Simulation summary

crystal & case & theory & remark & result \\
\hline
hydroxylated α-Al$_{2}$O$_{3}$ (0001) facet with bridge-bonded OH at a surface concentration of 15.3/nm² & S atom (in C2H5S; bonded to C, and to Al of the surface; accepting 2 H bonds from O) of the adsorbed product of the step OH* + EtSH → SEt* + H2O, 0.73 nm⁻² coverage & r²SCAN+rVV10 & the product may have lower forms & S-C bond distance 1.83 angstrom; S(adsorbate)-Al(surface) bond distance 2.54 angstrom; shortest H···acceptor distance among hydrogen bonds accepted from O 2.15 angstrom; height along the surface normal, measured from the adsorbate-free slab's topmost heavy atom 1.2 angstrom \\
hydroxylated (0001) surface of hexagonal La$_{2}$O$_{3}$ with 10.0 OH groups per nm² & S atom (in C2H5S; bonded to C, and to 2 La of the surface; accepting an H bond from O) of the adsorbed product of the step OH* + EtSH → SEt* + H2O, 0.83 nm⁻² coverage & r²SCAN+rVV10 & one of several forms of this termination; the surface is metastable, as it has a lower form; the product may have lower forms & S-C bond distance 1.83 angstrom; shortest adsorbate–surface S–La distance 3.08 angstrom; d$_{max}$(S–La) to the surface 3.18 angstrom; acceptor···H separation in the H bond accepted from O–H 2.40 angstrom; height along the surface normal, measured from the adsorbate-free slab's topmost heavy atom 0.8 angstrom \\
clean Ru(0001) surface & S atom (in C6H5S; bonded to C, and to 2 Ru of the surface) of reacted PhSH (split into C6H5S (on Ru) and H (on Ru)), 0.99 nm⁻² coverage & r²SCAN+rVV10 & other products may be lower & S-C bond distance 1.82 angstrom; shortest adsorbate–surface S–Ru distance 2.38 angstrom; d$_{max}$(S–Ru) to the surface 2.41 angstrom; height along the surface normal, measured from the adsorbate-free slab's topmost heavy atom 2.0 angstrom \\
clean Cu(111) surface & S atom (in C2H5S; bonded to C, and to 2 Cu of the surface) of the adsorbed product of the step EtSH → SEt* + H* (EtSH dissociates at a bond to H), 1.14 nm⁻² coverage & r²SCAN+rVV10 & the product may have lower forms & S-C bond distance 1.86 angstrom; shortest adsorbate–surface S–Cu distance 2.24 angstrom; d$_{max}$(S–Cu) to the surface 2.25 angstrom; height along the surface normal, measured from the adsorbate-free slab's topmost heavy atom 1.9 angstrom \\
clean Mo(110) surface & S atom (in C4H4S; bonded to C, and to 2 Mo of the surface) of reacted thiophene (rearranged), 0.89 nm⁻² coverage & r²SCAN+rVV10 & other products may be lower & S-C bond distance 1.79 angstrom; shortest adsorbate–surface S–Mo distance 2.39 angstrom; d$_{max}$(S–Mo) to the surface 2.45 angstrom; height along the surface normal, measured from the adsorbate-free slab's topmost heavy atom 2.0 angstrom \\
pristine NiSi(010) in the Pnma setting with b as the smallest lattice parameter & S atom (bonded to C, and to Si and Ni of the surface) of intact adsorbed COS, 0.89 nm⁻² coverage & r²SCAN+rVV10 & the thin slab distorts; the surface is metastable, as it has a lower form & S-C bond distance 1.75 angstrom; S(adsorbate)-Si(surface) bond distance 2.33 angstrom; S(adsorbate)-Ni(surface) bond distance 2.40 angstrom; height along the surface normal, measured from the adsorbate-free slab's topmost heavy atom 1.9 angstrom \\
bare β-Si3N4(0001) & S atom (in C2H5S; bonded to C, and to N and Si of the surface) of reacted EtSH (split into C2H5S (on N and Si) and H (on Si)), coverage 0.67 per nm² & r²SCAN+rVV10 & the surface is metastable, as it has a lower form; other products may be lower & S-C bond distance 1.82 angstrom; S(adsorbate)-N(surface) bond distance 1.69 angstrom; S(adsorbate)-Si(surface) bond distance 2.36 angstrom; height along the surface normal, measured from the adsorbate-free slab's topmost heavy atom 1.0 angstrom \\
clean W(110) surface & S atom (in C6H13S; bonded to C, and to 3 W of the surface) of reacted HexSH (split into C6H13S (on W) and H (on W)), 0.88 nm⁻² coverage & r²SCAN+rVV10 & other products may be lower & S-C bond distance 1.85 angstrom; shortest adsorbate–surface S–W distance 2.41 angstrom; d$_{max}$(S–W) to the surface 2.45 angstrom; height along the surface normal, measured from the adsorbate-free slab's topmost heavy atom 1.8 angstrom \\